* W₂Pt [I4/mcm], fixed W₂Co cell: r2SCAN average distance from each atom to its closest neighbor 2.396 angstrom, avg. NN distance at the Pt site (10 neighbors) 2.532 angstrom
* CaGeP₂O₈ [C2/m], fixed SrGeP₂O₈ cell: HSE06 average distance from each atom to its closest neighbor 1.633 angstrom, avg. NN distance at the Ca site (6 neighbors) 2.576 angstrom
* PtPbF₆ [R3̄], fixed NiPbF₆ cell: PBEsol average distance from each atom to its closest neighbor 1.993 angstrom, avg. NN distance at the Pt site (6 neighbors) 1.930 angstrom
* ordered Cd₀.₈Zn₀.₂Se₀.₄Te₀.₆ [R3m], fixed Hg₄ZnSe₂Te₃ cell: r2SCAN average distance from each atom to its closest neighbor 2.712 angstrom, avg. NN distance at the Cd site (4 neighbors) 2.768 angstrom
* Sn5Se4Te [R-3m], on the lattice of Pb5Se4Te: r2SCAN average distance from each atom to its closest neighbor 3.110 angstrom, avg. NN distance at the Sn site (6 neighbors) 3.125 angstrom
* ZrGaZn₂ [I4/mmm], fixed ZrGaAl₂ cell: PBEsol average distance from each atom to its closest neighbor 2.753 angstrom, avg. NN distance at the Zn site (12 neighbors) 2.911 angstrom
* TiRhNiCu [Pmmm], fixed HfRhNiCu cell: r2SCAN average distance from each atom to its closest neighbor 2.647 angstrom, avg. NN distance at the Ti site (12 neighbors) 2.697 angstrom
* Tl₃SeCl [C2/m], fixed Tl₃SCl cell: r2SCAN+rVV10 average distance from each atom to its closest neighbor 2.984 angstrom, avg. NN distance at the Se site (6 neighbors) 2.997 angstrom
* Rh₃Ag₂Sb [P3̄m1], ε_biax = +2.4% in the (0001) plane, all other strains zero: r2SCAN average distance from each atom to its closest neighbor 2.733 angstrom, shortest center-to-vertex distance in the Ag coordination polyhedron 2.730 angstrom, largest Ag–ligand distance in the first coordination shell 3.312 angstrom
* Ga₄GeAs₂Se [I4̄2m], fixed Ga₄GeSb₂Se cell: r2SCAN average distance from each atom to its closest neighbor 2.543 angstrom, avg. NN distance at the As site (4 neighbors) 2.562 angstrom
* YScCu [I4mm], fixed YScAg cell: r2SCAN average distance from each atom to its closest neighbor 2.912 angstrom, avg. NN distance at the Cu site (12 neighbors) 3.126 angstrom
* Au₃Zn [Cmmm], fixed Au₃Ag cell: r2SCAN average distance from each atom to its closest neighbor 2.906 angstrom, avg. NN distance at the Zn site (12 neighbors) 2.911 angstrom
* Be₄SeO₇ [F4̄3m], fixed Be₄TeO₇ cell: r2SCAN average distance from each atom to its closest neighbor 1.658 angstrom, avg. NN distance at the Se site (6 neighbors) 1.851 angstrom
* Ti5Mo [Cmmm], on the lattice of V5Mo: r2SCAN average distance from each atom to its closest neighbor 2.545 angstrom, first-shell ⟨d⟩ at the Ti site 2.708 angstrom
* ordered ZnS₀.₂₅Se₀.₅Te₀.₂₅ [I4̄2m], uniaxial ε_[001] = -3%, ε_⊥ = 0: r2SCAN average distance from each atom to its closest neighbor 2.387 angstrom, shortest center-to-vertex distance in the Te coordination polyhedron 2.589 angstrom, largest Te–ligand distance in the first coordination shell 2.589 angstrom
* La₃Y₃Zn₃AlSn₂ [Imm2], fixed La₃Y₃Zn₃AlGa₂ cell: r2SCAN average distance from each atom to its closest neighbor 3.143 angstrom, avg. NN distance at the Sn site (8 neighbors) 3.205 angstrom